With r2SCAN+rVV10, we obtain for wurtzite AlN with Ti on 8.33% of the cation sites and C on 8.33% of the anion sites (stress-free, one quasi-random Al44Ti4C4N44 cell) a volume per cation of 21.21 Å³, a c/a ratio of 1.586 and a ⟨u⟩ of 0.3843.